DFT results

PBEsol predicts that HfZrVN3 [No. 156] (remark: not the ground state; doubtful) has a theoretical electronic band gap of 0.00 eV. HSE06 predicts that TaRu3AlZn [No. 139] has a compression modulus of 230 GPa.